First-principles data

## simulation model 2 of a non-crystalline SiO2 layer over non-crystalline InGaZnO4, added F atom (bonded to 1 Ga at 1.85 Å; 4.0 Å into the amorphous InGaZnO4 from the interface) at an O vacancy with added F (charge +1; 4.0 Å into the amorphous InGaZnO4 from the interface) in a stack
HSE06 hybrid DFT results
remark: one small model of the interface; includes a wider rearrangement of the stack; atoms move off their sites
q_F (IAO, ground state): -0.55 e